compound  symmetry  method  compression modulus [GPa]
YMn7Co16Al8  Fm-3m  r2SCAN  163